First-principles data

[ωB97X-D3(BJ)] transition state of the gas-phase reaction Ru(cyclo[CHCHCHCHN])(EtCp) + Si(OH)3(Si(OH)3) → Ru(cyclo[CHCHCHCHN])(Si(OH)3) + Si(OH)3(cyclo[C(CH2CH3)CHCHCHCH]), singlet path, step 1 of 2; second reactant: a molecular model of an oxygen vacancy, which is an Si-Si bond; surface modeled: silica: distance between the Ru and C atoms whose bond is broken in the reaction = 2.10 angstrom, bond order (Mayer) of the Ru–C bond broken on going from reactants to products = 2.79, length of the Si-Si bond cleaved in the reaction = 2.46 angstrom, Mayer bond order of the Si-Si bond cleaved in the reaction = 0.68, Ru–Si distance (bond formed in the reaction) = 2.80 angstrom, Mayer bond order of the Ru–Si bond formed in the reaction = 0.35
[ωB97X-D3(BJ)] intermediate of the gas-phase ligand exchange Ru(C2H5)Cp(CO)2 + Al(CH3)3 → Ru(C2H5)(CH3)(CO)2 + Al(CH3)2Cp, on the singlet surface, new bonds made with the old ones still present: distance between the Ru and C atoms whose bond is broken in the reaction = 2.53 angstrom, bond order (Mayer) of the Ru–C bond broken on going from reactants to products = 0.54, distance between the Al and C atoms whose bond is broken in the reaction = 2.07 angstrom, bond order (Mayer) of the Al–C bond broken on going from reactants to products = 0.73, Ru–C distance (bond formed in the reaction) = 2.34 angstrom, Mayer bond order of the Ru–C bond formed in the reaction = 0.39
[ωB97X-D3(BJ)] the transition state of the gas-phase reaction Ru(C2H5)Cp(CO)2 + HOSiH2OSiH2OH → Ru(OSiH2OSiH2OH)Cp(CO)2 + C2H6, singlet path, step 1 of 2; path: proton relay through the neighboring OH; second reactant: a molecular model of a pair of neighbouring silanols; surface modeled: silica: distance between the Ru and C atoms whose bond is broken in the reaction = 2.36 angstrom, bond order (Mayer) of the Ru–C bond broken on going from reactants to products = 0.53, H-O distance (shorter bond that the reaction breaks) = 1.00 Å, H-O Mayer bond order (shorter bond that the reaction breaks) = 0.86, H-O distance (longer bond that the reaction breaks) = 1.50 Å, H-O Mayer bond order (longer bond that the reaction breaks) = 0.21
[ωB97X-D3(BJ)] silylation Ru(CH₂CHCH₂)₂(cod) + Si₂H₆ = Ru(CH₂CHCH₂)(SiH₃)(cod) + SiH₃CH₂CHCH₂, gas phase, cod: 1,5-cyclooctadiene: length of the first reactant's ruthenium–carbon bond undergoing reaction = 2.17 angstrom, Ru-C Mayer BO (reacting bond, reactant 1) = 1.85, first reactant's Hirshfeld charge on ruthenium = 0.40 e, length of the reacting Si–Si bond in the second reactant = 2.33 angstrom, MBO of the reacting Si–Si bond in reactant 2 = 0.95, partial atomic charge (Hirshfeld) on the reacting silicon of the second reactant = 0.2 e
[ωB97X-D3(BJ)] transition state of the gas-phase protolysis Ru(CH3)Cp(CO)2 + CH3OH → Ru(CH3O)(CH3)(CO)2 + CpH, singlet pathway: interatomic distance R(Ru-C) of the cleaving bond = 2.42 angstrom, Mayer bond order for the Ru-C bond being cleaved = 0.71, interatomic distance R(H-O) of the cleaving bond = 1.38 angstrom, Mayer bond order for the H-O bond being cleaved = 0.25, interatomic distance R(Ru-O) of the incipient bond = 2.05 angstrom, Mayer bond index for the forming Ru-O bond = 0.45
[ωB97X-D3(BJ)] transition state of the gas-phase reaction Ru(dmpd)2 + Si(NH2)4 → Ru(dmpd)(NH2) + Si(NH2)3(CH(C(CH2)(CH3))2), singlet path; second reactant: a molecular model of an amino group; surface modeled: silicon nitride; dmpd: 2,4-dimethylpentadienyl (remark: another of the model's groups binds in the highest saddle, which may lie too low): interatomic distance R(Ru-C) of the cleaving bond = 2.47 angstrom, Mayer bond order for the Ru-C bond being cleaved = 0.31, interatomic distance R(Si-N) of the cleaving bond = 1.78 angstrom, Mayer bond order for the Si-N bond being cleaved = 0.96, interatomic distance R(Ru-N) of the incipient bond = 2.15 angstrom, Mayer bond index for the forming Ru-N bond = 0.44
[ωB97X-D3(BJ)] gas-phase reaction Ru(C2H5)Cp(CO)2 + Si(O)(OSiH3)2 → Ru(OSi(OSiH3)2(CH2CH3))Cp(CO)2, second reactant: a molecular model of a silanone, which is an Si=O; surface modeled: silica: length of the first reactant's ruthenium–carbon bond undergoing reaction = 2.13 angstrom, Ru-C Mayer BO (reacting bond, reactant 1) = 0.91, first reactant's Hirshfeld charge on ruthenium = 0.33 e